Formula & Symmetry & System & Theory & Remark & Result \\
\hline
molybdenite (molybdenum disulphide) & No. 194 & Bi atom occupying a S lattice site (Bi_{S}), each chemical potential set to the energy per atom of the pure element & r2SCAN+rVV10 with HSE06 band edges & not converged with the cell's size; not checked against measurements & defect formation energy with E_F halfway between the VBM and CBM 2.33 eV; defect charge state q (E_F at midgap) -1 e \\
β-silicon nitride & - & Mn interstitial (Mn_{i}), under the most favourable growth conditions for the dopant, Δμ_Mn = -0.26 eV relative to the elemental phase & r2SCAN with HSE06 band edges & a lower state may be missing; not checked against measurements & defect formation energy with E_F halfway between the VBM and CBM 3.64 eV \\
alpha-As2Te3 & C2/m & H on Te's site, on the 4i site with 3 As neighbours at a mean 2.80 Å, with the pure elements as reservoirs & r2SCAN+rVV10 with HSE06 band edges & a lower state may be missing; not checked against measurements & defect formation energy with E_F halfway between the VBM and CBM 0.90 eV; defect charge state q (E_F at midgap) 1 e \\
diamond-cubic Ge & Fd-3m & O on Ge's site, with the pure elements as reservoirs & HSE & an unsure finite-size correction; not checked against measurements & defect formation energy with E_F halfway between the VBM and CBM 0.62 eV; defect charge state q (E_F at midgap) -1 e; E_form at the VBM (q = 0) 0.75 eV; E_form at the VBM (q = -1) 1.00 eV \\
cubic perovskite STO & - & As atom occupying a Ti lattice site (As_{Ti}), each chemical potential set to the energy per atom of the pure element & HSE & a hybrid suits this metal reservoir poorly; not checked against measurements & defect formation energy with E_F halfway between the VBM and CBM 5.54 eV; defect charge state q (E_F at midgap) 1 e; E_form at the VBM (q = +1) 3.88 eV \\
zinc-blende GaAs & F-43m & Sc on Ga's site, with the pure elements as reservoirs & rev-vdW-DF2 with HSE06 band edges & not checked against measurements & defect formation energy with E_F halfway between the VBM and CBM -0.39 eV; defect charge state q (E_F at midgap) 0.00 e \\
silicon carbodiimide nitride & No. 41 & Li interstitial (Li_{i}), each chemical potential set to the energy per atom of the pure element & r2SCAN with HSE06 band edges & a lower state may be missing; not checked against measurements & defect formation energy with E_F halfway between the VBM and CBM -0.93 eV; defect charge state q (E_F at midgap) 1 e \\
zinc blende gallium phosphide & No. 216 & Ta interstitial (Ta_{i}), each chemical potential set to the energy per atom of the pure element & r2SCAN with HSE06 band edges & a lower state may be missing; not checked against measurements & defect formation energy with E_F halfway between the VBM and CBM 4.24 eV; defect charge state q (E_F at midgap) 1 e \\
zircon-type ZrSiO4 & - & Hf atom occupying a Zr lattice site (Hf_{Zr}), each chemical potential set to the energy per atom of the pure element & r2SCAN with HSE06 band edges & not checked against measurements & defect formation energy with E_F halfway between the VBM and CBM -0.16 eV; defect charge state q (E_F at midgap) 0.00 e \\
2H-tungsten disulfide & No. 194 & Ag interstitial (Ag_{i}), each chemical potential set to the energy per atom of the pure element & r2SCAN+rVV10 with HSE06 band edges & a lower state may be missing; not checked against measurements & defect formation energy with E_F halfway between the VBM and CBM 2.13 eV; defect charge state q (E_F at midgap) 1 e \\
ordered In0.125Al0.875N & No. 8 & P atom occupying a N lattice site (P_{N}), ordered compound, not a random alloy, Wyckoff site 2a, 4 × Al at d_avg = 1.94 Å, Δμ_i = 0 for every element i (relative to the pure element) & HSE & not checked against measurements & defect formation energy with E_F halfway between the VBM and CBM 2.81 eV; defect charge state q (E_F at midgap) 0.00 e; E_form at the VBM (q = +2) 1.51 eV; E_form at the VBM (q = +1) 2.01 eV; E_form at the VBM (q = 0) 2.81 eV \\
zinc blende Ge0.5Si0.5 & - & Ni interstitial (Ni_{i}), each chemical potential set to the energy per atom of the pure element & r2SCAN with HSE06 band edges & a lower state may be missing; not checked against measurements & defect formation energy with E_F halfway between the VBM and CBM 1.11 eV; defect charge state q (E_F at midgap) 0.00 e \\
ordered Hf0.5Zr0.5O2 & No. 65 & Bi atom occupying a Zr lattice site (Bi_{Zr}), each chemical potential set to the energy per atom of the pure element & rev-vdW-DF2 with HSE06 band edges & not checked against measurements & defect formation energy with E_F halfway between the VBM and CBM 7.40 eV; defect charge state q (E_F at midgap) -1 e \\
4H-SiC & P63mc & Sc on Si's site, on the 2a site with 4 C neighbours at a mean 1.88 Å, with the pure elements as reservoirs & r2SCAN with HSE06 band edges & not checked against measurements & defect formation energy with E_F halfway between the VBM and CBM 1.83 eV; defect charge state q (E_F at midgap) -1 e \\
alpha-Al2O3 & R-3c & interstitial Ta, with the pure elements as reservoirs & HSE & a lower state may be missing; the guest may have taken a host atom's site; a hybrid suits this metal reservoir poorly; not checked against measurements & defect formation energy with E_F halfway between the VBM and CBM 8.12 eV; defect charge state q (E_F at midgap) 4 e; E_form at the VBM (q = +4) -8.10 eV \\
GeSi3 & P-4m2 & I on Ge's site, an ordered alloy, with the pure elements as reservoirs & r2SCAN with HSE06 band edges & not checked against measurements & defect formation energy with E_F halfway between the VBM and CBM 3.66 eV; defect charge state q (E_F at midgap) 1 e \\
rhombohedral Sb2Te3 & R-3m & F on Te's site, on the 3a site with 6 Sb neighbours at a mean 3.16 Å, with the pure elements as reservoirs & HSE & an unsure finite-size correction; not checked against measurements & defect formation energy with E_F halfway between the VBM and CBM -1.87 eV; defect charge state q (E_F at midgap) 1 e; E_form at the VBM (q = +1) -2.08 eV; E_form at the VBM (q = -1) -1.61 eV \\
B-tantala & - & Zn atom occupying a Ta lattice site (Zn_{Ta}), each chemical potential set to the energy per atom of the pure element & r2SCAN with HSE06 band edges & not checked against measurements & defect formation energy with E_F halfway between the VBM and CBM 7.71 eV; defect charge state q (E_F at midgap) -3 e \\
bixbyite yttria & - & Ce atom occupying an Y lattice site (Ce_{Y}), Wyckoff site 8a, coordination number 6 with O ligands, mean distance 2.28 Å, each chemical potential equal to the energy per atom of the pure element & HSE & a hybrid suits this metal reservoir poorly; not checked against measurements & defect formation energy with E_F halfway between the VBM and CBM -0.42 eV; defect charge state q (E_F at midgap) 1 e; E_form at the VBM (q = +1) -3.24 eV; E_form at the VBM (q = 0) -0.13 eV; E_form at the VBM (q = -1) 5.24 eV \\
zinc-blende GaSb & F-43m & Mn on Ga's site, with the pure elements as reservoirs & r2SCAN+rVV10 with HSE06 band edges & an unsure finite-size correction; not checked against measurements & defect formation energy with E_F halfway between the VBM and CBM 0.51 eV; defect charge state q (E_F at midgap) -1 e \\
ordered Ga0.125Al0.875N & No. 8 & Sn atom occupying an Al lattice site (Sn_{Al}), at the 4b lattice site of an ordered alloy, with 4 nitrogen neighbours averaging 1.89 Å from the site, atoms exchanged with the pure elemental phases & rev-vdW-DF2 with HSE06 band edges & not checked against measurements & defect formation energy with E_F halfway between the VBM and CBM 4.15 eV; defect charge state q (E_F at midgap) 1 e \\
macedonite (PTO) & - & Y atom occupying a Ti lattice site (Y_{Ti}), each chemical potential set to the energy per atom of the pure element & HSE & a hybrid suits this metal reservoir poorly; not checked against measurements & defect formation energy with E_F halfway between the VBM and CBM 0.32 eV; defect charge state q (E_F at midgap) -1 e; E_form at the VBM (q = -1) 1.90 eV \\
2H-tungsten diselenide & No. 194 & As atom occupying a W lattice site (As_{W}), each chemical potential set to the energy per atom of the pure element & r2SCAN+rVV10 with HSE06 band edges & not checked against measurements & defect formation energy with E_F halfway between the VBM and CBM 4.22 eV; defect charge state q (E_F at midgap) -1 e \\
rutile (titanium dioxide) & - & Be atom occupying a Ti lattice site (Be_{Ti}), each chemical potential set to the energy per atom of the pure element & HSE & a hybrid suits this metal reservoir poorly; not checked against measurements & defect formation energy with E_F halfway between the VBM and CBM 4.92 eV; defect charge state q (E_F at midgap) -2 e; E_form at the VBM (q = +2) 4.11 eV; E_form at the VBM (q = -2) 8.33 eV \\
wurtzite gallium nitride & No. 186 & As interstitial (As_{i}), each chemical potential set to the energy per atom of the pure element & rev-vdW-DF2 with HSE06 band edges & a lower state may be missing; not checked against measurements & defect formation energy with E_F halfway between the VBM and CBM 7.72 eV; defect charge state q (E_F at midgap) 1 e \\
c-indium(III) oxide & - & Ni atom occupying an In lattice site (Ni_{In}), Wyckoff site 8a, coordination number 6 with O ligands, mean distance 2.18 Å, each chemical potential equal to the energy per atom of the pure element & rev-vdW-DF2 with HSE06 band edges & not checked against measurements & defect formation energy with E_F halfway between the VBM and CBM 1.98 eV; defect charge state q (E_F at midgap) 1 e \\
alpha-germanium telluride & - & Cu interstitial (Cu_{i}), each chemical potential set to the energy per atom of the pure element & r2SCAN+rVV10 with HSE06 band edges & a lower state may be missing; not checked against measurements & defect formation energy with E_F halfway between the VBM and CBM 1.10 eV; defect charge state q (E_F at midgap) 1 e \\
magnesium aluminate spinel & No. 227 & N atom occupying an O lattice site (N_{O}), each chemical potential set to the energy per atom of the pure element & r2SCAN with HSE06 band edges & not checked against measurements & defect formation energy with E_F halfway between the VBM and CBM 5.46 eV; defect charge state q (E_F at midgap) -1 e \\
aluminum antimonide & No. 216 & B atom occupying an Al lattice site (B_{Al}), each chemical potential set to the energy per atom of the pure element & r2SCAN+rVV10 with HSE06 band edges & not checked against measurements & defect formation energy with E_F halfway between the VBM and CBM 2.08 eV; defect charge state q (E_F at midgap) 0.00 e \\
rhombohedral yttrium oxyfluoride & - & S atom occupying a F lattice site (S_{F}), each chemical potential set to the energy per atom of the pure element & r2SCAN with HSE06 band edges & not checked against measurements & defect formation energy with E_F halfway between the VBM and CBM 6.45 eV; defect charge state q (E_F at midgap) -1 e \\
hafnon (hafnium silicate) & - & F interstitial (F_{i}), each chemical potential set to the energy per atom of the pure element & rev-vdW-DF2 with HSE06 band edges & a lower state may be missing; not checked against measurements & defect formation energy with E_F halfway between the VBM and CBM -0.35 eV; defect charge state q (E_F at midgap) -1 e \\
wurtzite zinc oxide & - & Ta atom occupying a Zn lattice site (Ta_{Zn}), each chemical potential set to the energy per atom of the pure element & r2SCAN with HSE06 band edges & an unsure finite-size correction; not checked against measurements & defect formation energy with E_F halfway between the VBM and CBM -3.84 eV; defect charge state q (E_F at midgap) 3 e \\